Formula; Space group; Method; Remark; Result
Pd4AuSb; C2/m; r²SCAN; -; "elastic constant (C11) 229 GPa; elastic constant (C12) 152 GPa; elastic constant (C13) 124 GPa; elastic constant (C22) 187 GPa; elastic constant (C23) 154 GPa; elastic constant (C33) 195 GPa"
orthorhombic perovskite CaCoO3; Pnma; r2SCAN+U; -; "elastic constant (C11) 140 GPa; elastic constant (C12) 97.9 GPa; elastic constant (C13) 77.5 GPa; elastic constant (C22) 246 GPa; elastic constant (C23) 115 GPa; elastic constant (C33) 210 GPa"
AgPSe2; P212121; r2SCAN+rVV10; -; "elastic constant (C11) 17.1 GPa; elastic constant (C12) 4.1 GPa; elastic constant (C13) 1.5 GPa; elastic constant (C22) 7.0 GPa; elastic constant (C23) 8.1 GPa; elastic constant (C33) 25.4 GPa"
diyttrium carbide; Fd-3m, no. 227; r²SCAN; -; "elastic constant (C11) 95.1 GPa; elastic constant (C12) 51.6 GPa; elastic constant (C44) 53.8 GPa"
Zr3Te4; C2/m, no. 12; r2SCAN+rVV10; -; elastic constant (C46) 8.9 GPa
La2MnTiS6; P2_1/c, no. 14; r²SCAN; -; "elastic constant (C44) 52.2 GPa; elastic constant (C55) 35.6 GPa; elastic constant (C66) 34.8 GPa; elastic constant (C15) 1.4 GPa; elastic constant (C25) 0.4 GPa; elastic constant (C35) 3.7 GPa"
C9H9ClCuN5; P-1, no. 2; r2SCAN+rVV10; -; "elastic constant (C11) 27.1 GPa; elastic constant (C12) 12.2 GPa; elastic constant (C13) 15.8 GPa; elastic constant (C22) 32.5 GPa; elastic constant (C23) 37.2 GPa; elastic constant (C33) 72.9 GPa"
Y8C5; C2/m; r²SCAN; -; "elastic constant (C11) 157 GPa; elastic constant (C12) 24.7 GPa; elastic constant (C13) 25.8 GPa; elastic constant (C22) 158 GPa; elastic constant (C23) 66.3 GPa; elastic constant (C33) 160 GPa"
BaCaIn2Sn2; P-3m1; r²SCAN; -; "elastic constant (C11) 85.3 GPa; elastic constant (C12) 25.1 GPa; elastic constant (C13) 21.4 GPa; elastic constant (C33) 44.6 GPa; elastic constant (C44) 24.2 GPa; elastic constant (C14) -8.5 GPa"
Mn2Au5; C2/m, no. 12; r²SCAN; -; elastic constant (C46) -2.9 GPa
NbIrB3; Cmcm, no. 63; r²SCAN; -; "elastic constant (C11) 519 GPa; elastic constant (C12) 196 GPa; elastic constant (C13) 212 GPa; elastic constant (C22) 629 GPa; elastic constant (C23) 202 GPa; elastic constant (C33) 496 GPa"
Cr5Rh6As; Immm; r²SCAN; -; "elastic constant (C11) 275 GPa; elastic constant (C12) 168 GPa; elastic constant (C13) 124 GPa; elastic constant (C22) 287 GPa; elastic constant (C23) 161 GPa; elastic constant (C33) 290 GPa"
MgZn2-type KPb2; -; r²SCAN; -; "elastic constant (C11) 44.9 GPa; elastic constant (C12) 17.5 GPa; elastic constant (C13) 15.2 GPa; elastic constant (C33) 44.5 GPa; elastic constant (C44) 10.2 GPa"
Au2InGaO6; C2/c, no. 15; r²SCAN; -; "elastic constant (C44) 39.5 GPa; elastic constant (C55) 66.6 GPa; elastic constant (C66) 80.4 GPa; elastic constant (C15) 79.7 GPa; elastic constant (C25) 2.2 GPa; elastic constant (C35) 6.1 GPa"
BaCa2Sb2; P-3m1, no. 164; r2SCAN+rVV10; -; "elastic constant (C11) 58.5 GPa; elastic constant (C12) 26.0 GPa; elastic constant (C13) 22.2 GPa; elastic constant (C33) 43.9 GPa; elastic constant (C44) 25.9 GPa; elastic constant (C14) 1.2 GPa"
Sr2RhPt3Zn4; P-4m2, no. 115; r²SCAN; -; "elastic constant (C11) 137 GPa; elastic constant (C12) 59.0 GPa; elastic constant (C13) 93.8 GPa; elastic constant (C33) 137 GPa; elastic constant (C44) 34.9 GPa; elastic constant (C66) 31.6 GPa"
HfZrZnN; Cmcm; r²SCAN; -; "elastic constant (C11) 300 GPa; elastic constant (C12) 89.8 GPa; elastic constant (C13) 83.1 GPa; elastic constant (C22) 264 GPa; elastic constant (C23) 65.3 GPa; elastic constant (C33) 360 GPa"
Mn2PdO6; C2/m, no. 12; r2SCAN+U+rVV10; -; "elastic constant (C11) 121 GPa; elastic constant (C12) 55.1 GPa; elastic constant (C13) 99.6 GPa; elastic constant (C22) 344 GPa; elastic constant (C23) 50.4 GPa; elastic constant (C33) 139 GPa"
Sr2Pt3AuSi4; P-4m2, no. 115; r²SCAN; -; "elastic constant (C11) 195 GPa; elastic constant (C12) 66.8 GPa; elastic constant (C13) 97.5 GPa; elastic constant (C33) 189 GPa; elastic constant (C44) 61.5 GPa; elastic constant (C66) 27.7 GPa"
Sc3Pd7Si4; C2/m; r²SCAN; -; elastic constant (C46) 5.2 GPa
GeSbSe; Pnna, no. 52; r2SCAN+rVV10; -; "elastic constant (C44) 6.2 GPa; elastic constant (C55) 7.2 GPa; elastic constant (C66) 34.1 GPa"
SrCaLa2Se4; P2/m, no. 10; r2SCAN+rVV10; -; "elastic constant (C44) 52.1 GPa; elastic constant (C55) 52.0 GPa; elastic constant (C66) 37.6 GPa; elastic constant (C15) -21.4 GPa; elastic constant (C25) 21.5 GPa; elastic constant (C35) 0.1 GPa"
Pb4La2O7; P-1, no. 2; r2SCAN+rVV10; -; "elastic constant (C11) 83.1 GPa; elastic constant (C12) 22.4 GPa; elastic constant (C13) 10.9 GPa; elastic constant (C22) 98.6 GPa; elastic constant (C23) 15.9 GPa; elastic constant (C33) 46.4 GPa"
LiMoO2(AsO4); Pna2_1, no. 33; r²SCAN; -; "elastic constant (C11) 153 GPa; elastic constant (C12) 49.5 GPa; elastic constant (C13) 39.9 GPa; elastic constant (C22) 139 GPa; elastic constant (C23) 36.8 GPa; elastic constant (C33) 130 GPa"
Ba4Sr3Ca4; C2/m, no. 12; r²SCAN; -; "elastic constant (C11) 26.9 GPa; elastic constant (C12) 7.2 GPa; elastic constant (C13) 1.2 GPa; elastic constant (C22) 24.7 GPa; elastic constant (C23) 3.7 GPa; elastic constant (C33) 26.3 GPa"
BaSrZnO3; Cmcm, no. 63; r²SCAN; elastically unstable; "elastic constant (C44) -5.6 GPa; elastic constant (C55) 47.0 GPa; elastic constant (C66) 29.6 GPa"
Co4Ni8Pt; C2/m, no. 12; r²SCAN; -; "elastic constant (C11) 336 GPa; elastic constant (C12) 201 GPa; elastic constant (C13) 121 GPa; elastic constant (C22) 271 GPa; elastic constant (C23) 197 GPa; elastic constant (C33) 321 GPa"
CuC6O4N8H4; P-1, no. 2; r2SCAN+rVV10; -; "elastic constant (C45) -0.2 GPa; elastic constant (C46) -1.9 GPa; elastic constant (C56) -1.2 GPa"
Ba3ZnTe2O9; P-3m1, no. 164; r²SCAN; -; "elastic constant (C11) 214 GPa; elastic constant (C12) 91.2 GPa; elastic constant (C13) 75.9 GPa; elastic constant (C33) 239 GPa; elastic constant (C44) 53.0 GPa; elastic constant (C14) 20.8 GPa"
Ta4Fe3; P6/mmm, no. 191; r²SCAN; -; "elastic constant (C11) 377 GPa; elastic constant (C12) 128 GPa; elastic constant (C13) 99.2 GPa; elastic constant (C33) 385 GPa; elastic constant (C44) 77.0 GPa"
C6H18N2O6S2Zn; C2/c; r2SCAN+rVV10; -; elastic constant (C46) -1.3 GPa
SrCaCu2F8; I-4, no. 82; r²SCAN; -; elastic constant (C16) 12.3 GPa